1. an N dangling bond (backed by three Ga) with added F near the interface of Si3N4 on the polar faces of GaN, 1.0 Å into the GaN from interface 2, the N face, (000-1), of GaN against Si3N4: HSE (remark: one site in one model; the site was built around H, so may be tight; a lower structure may be missing; the passivant doesn't stay bonded at the defect; the defect moves or rebonds away from this site; its depth differs with its charge; not checked against measurements) binding energy (positive if bound) relative to a free F atom (charge -1 before and after) 2.99 eV, binding energy (positive if bound) relative to a free F atom (Fermi level at mid-gap of GaN) 3.01 eV, binding energy (positive if bound) relative to a free F atom (Fermi level at the CBM of GaN) 4.62 eV
2. N substituting for O, with F added, near the a-SiO2/a-InGaZnO4 interface, 6.5 Å into the amorphous InGaZnO4 from interface 1: HISS (remark: one site in one model; includes a wider rearrangement of the stack; an unsure charge correction; not checked against measurements) binding energy (positive if bound) relative to a free F atom (charge +4 before and after) 2.85 eV, binding energy (positive if bound) relative to a free F atom (charge +3 before and after) 3.87 eV, binding energy (positive if bound) relative to a free F atom (charge +2 before and after) 3.55 eV, binding energy (positive if bound) relative to a free F atom (Fermi level at mid-gap of amorphous InGaZnO4) 2.85 eV
3. a Si dangling bond (backed by two Si and one O) with added F near the interface of Al-doped HfO2/SiO2 on Si(001), 0.6 Å into the Si from interface 1, the upper (001) face of Si against SiO2: HISS (remark: one site in one model; the site was built around H, so may be tight; a lower structure may be missing; not checked against measurements) binding energy (positive if bound) relative to a free F atom (charge 0 before and after) 6.28 eV, binding energy (positive if bound) relative to a free F atom (Fermi level at the VBM of Si) 5.86 eV, binding energy (positive if bound) relative to a free F atom (Fermi level at mid-gap of Si) 6.28 eV, binding energy (positive if bound) relative to a free F atom (Fermi level at the CBM of Si) 6.28 eV
4. Sn on In's site with added F near the interface of amorphous HfO2 on amorphous In2O3, 6.6 Å into the amorphous In2O3 from interface 1: HISS (remark: one site in one model; the passivant doesn't stay bonded at the defect; includes a wider rearrangement of the stack; not checked against measurements) binding energy (positive if bound) relative to a free F atom (charge +1 before and after) 2.04 eV, binding energy (positive if bound) relative to a free F atom (Fermi level at the VBM of amorphous In2O3) 4.92 eV, binding energy (positive if bound) relative to a free F atom (Fermi level at mid-gap of amorphous In2O3) 3.44 eV